| crystal | symmetry | measured | theory | remark | result |
|---|---|---|---|---|---|
| CoRuSb4 | C2/m | - | DFT (r2SCAN) | - | calculated energy band gap 0.21 eV |
| KO5ScV3 | R3m | - | r2SCAN+U | - | crystal density 4.60 g/cm3; DOS at the Fermi level 0.202 per eV per atom |
| FeMnO5V | C2/c | - | r2SCAN+U | - | maximum altermagnetic splitting ΔE_max 0.49 eV; mean altermagnetic spin-splitting energy ⟨ΔE⟩ 0.112 eV; energy of the lowest non-altermagnetic order relative to the lowest altermagnetic order 13.0 meV per magnetic atom |
| FHoSe | P4/nmm | - | hybrid DFT (HSE06) | 4f levels left out | calculated energy band gap 1.78 eV |
| C3Mg2 | C2/m | C3Mg2 (Pnnm): formation enthalpy 79.5 kJ/mol (298 K) | DFT (r2SCAN) | - | ΔHf 0.11 eV per atom |
| C6CaFeN6Rb2 | Fm-3m | - | DFT (r2SCAN) | - | volume per atom 20.0 A^3/atom |
| LuO6SbY2 | R3 | - | hybrid DFT (HSE06) | - | calculated energy band gap 4.23 eV |
| Cr2F7Fe3O7 | Cm | - | DFT (PBE) | - | volume per atom 21.5 A^3/atom |
| Be2F7Sc | C2 | - | PBE0 | - | calculated energy band gap 10.21 eV |
| BN2Na3 | P4_2/mnm | - | DFT (PBE) | - | magnetic moment 0.00 μ_B/atom |
| CsORb | F-43m | - | r2SCAN+rVV10 | - | volume per atom 27.4 A^3/atom |
| BrCs4Sb | P4/mmm | - | r2SCAN+rVV10 | - | crystal density 3.63 g/cm3; energy above the lowest-energy combination of other phases 69 meV per atom; atomization energy per atom 2.23 eV per atom |
| VFe2B2 | Cmmm | - | DFT (r2SCAN) | - | volume per atom 9.1 A^3/atom |
| GdB4 | P4/mbm | - | DFT (PBE) | - | calculated energy band gap 0.00 eV |
| CsGdTe3Zn | Cmcm | density 5.679 g/cm³ (orthorhombic, 153 K, calculated from X-ray cell) | DFT (PBE) | - | crystal density 5.35 g/cm3; energy above the lowest-energy combination of other phases -25 meV per atom; atomization energy per atom 3.25 eV per atom |
| trirutile F6LiV2 | - | - | DFT (r2SCAN) | - | E(lowest non-FM order) − E(FM) 14 meV per magnetic atom |